DFT results

Calculations on RbKBeH₄ (#63) with r2SCAN yield a Rb 4p orbital occupancy per atom of 6.0, a band center ε_4p − E_VBM of occupied Rb states of -9.69 eV, a K 3p orbital occupancy per atom of 6.0, a band center ε_3p − E_VBM of occupied K states of -12.65 eV, a H 1s orbital occupancy per atom of 1.2 and a band center ε_1s − E_VBM of occupied H states of -1.13 eV.

Calculations on AgGa₆Sn (#2) with r2SCAN yield an Ag 4d orbital occupancy per atom of 9.7, an Ag 4d-band center vs. E_F (occupied states) of -5.31 eV, a Ga 4s orbital occupancy per atom of 1.2, a Ga 4s-band center vs. E_F (occupied states) of -5.69 eV, a Ga 4p orbital occupancy per atom of 1.9 and a Ga 4p-band center vs. E_F (occupied states) of -3.94 eV.

Calculations on KAg₂FeV₂O₈ (#147) with r2SCAN+U yield a V 3d orbital occupancy per atom of 3.0, a band center ε_3d − E_VBM of occupied V states of -3.65 eV, an O 2p orbital occupancy per atom of 4.9 and a band center ε_2p − E_VBM of occupied O states of -2.86 eV.

Calculations on TiNbPdAl (#99) with r2SCAN yield an Al 3p orbital occupancy per atom of 2.2 and an Al 3p-band center vs. E_F (occupied states) of -3.67 eV.

With r2SCAN, we obtain for MnNi₉Sn₂ (#123) a Mn 3d orbital occupancy per atom of 5.7, a Mn 3d-band center vs. E_F (occupied states) of -2.60 eV, a Ni 3d orbital occupancy per atom of 8.9, a Ni 3d-band center vs. E_F (occupied states) of -1.94 eV, a Sn 5s orbital occupancy per atom of 1.5 and a Sn 5s-band center vs. E_F (occupied states) of -8.61 eV.

With r2SCAN, we obtain for LaMgNiZn₂ (#44) a La 5d orbital occupancy per atom of 2.7, a La 5d-band center vs. E_F (occupied states) of -2.09 eV, a La 4f orbital occupancy per atom of 0.2, a La 4f-band center vs. E_F (occupied states) of -1.34 eV, a Ni 3d orbital occupancy per atom of 9.0 and a Ni 3d-band center vs. E_F (occupied states) of -1.71 eV.

With r2SCAN+rVV10, we obtain for Tl2CaTa2O7 (C2/m) an O 2p orbital occupancy per atom of 5.0 and a band center ε_2p − E_VBM of occupied O states of -2.92 eV.

Calculations on Ba₃Cu₂Sn₇ (#65) with r2SCAN yield a Sn 5p orbital occupancy per atom of 3.0 and a Sn 5p-band center vs. E_F (occupied states) of -2.22 eV.

With r2SCAN, we obtain for Ca₅Rh₂Bi (#140) a Rh 4d orbital occupancy per atom of 9.0, a Rh 4d-band center vs. E_F (occupied states) of -1.78 eV, a Bi 6s orbital occupancy per atom of 1.9, a Bi 6s-band center vs. E_F (occupied states) of -10.99 eV, a Bi 6p orbital occupancy per atom of 4.8 and a Bi 6p-band center vs. E_F (occupied states) of -2.45 eV.

Calculations on Y₅Cu₂In (#140) with r2SCAN yield an In 5p orbital occupancy per atom of 2.7 and an In 5p-band center vs. E_F (occupied states) of -1.53 eV.

Calculations on TaV₆Al (#38) with r2SCAN yield a Ta 5d orbital occupancy per atom of 4.2, a Ta 5d-band center vs. E_F (occupied states) of -2.00 eV, a V 3d orbital occupancy per atom of 4.0, a V 3d-band center vs. E_F (occupied states) of -1.42 eV, an Al 3p orbital occupancy per atom of 2.7 and an Al 3p-band center vs. E_F (occupied states) of -2.71 eV.

With r2SCAN+rVV10, we obtain for Cs₂NiCrSe₄ (#15) a Se 4p orbital occupancy per atom of 4.7 and a band center ε_4p − E_VBM of occupied Se states of -2.58 eV.